First-principles data

r²SCAN predicts that TaFeNi₁₄ (P4/mmm) has a mean Bader basin volume (Ta) of 12.1 Å³, a mean Bader basin volume (Fe) of 10.1 Å³ and a mean Bader basin volume (Ni) of 11.0 Å³.

r²SCAN gives BaLaRu2Ge2 (P4mm) a bulk modulus of 42 GPa.